Simulation summary

Calculations on Sn2Se3S (C2) with r2SCAN+rVV10 yield a total magnetic moment per atom of 0.00 μB per atom. Calculations on the (100) surface of BiPtTe (P213) (slab: large) with the study of adsorption in BEEF-vdW (on RPBE's structures) yield a Bayesian error estimate σ for the adsorption energy of hydrogen (BEEF-vdW) of 0.08 eV, a BEEF-vdW ensemble standard deviation of the CO adsorption energy of 0.12 eV and a standard deviation of E<sub>ads</sub>(H) − E<sub>ads</sub>(CO) over the BEEF-vdW ensemble of 0.09 eV. Calculations on orthorhombic KB<sub>4</sub>CN<sub>3</sub>(001) (#63) with r2SCAN yield an ionization potential (IP) of 1.18 eV. Calculations on trigonal Zn<sub>28</sub>PdO<sub>30</sub> (#143) with r2SCAN yield a V/N of 11.8 Å^3/atom.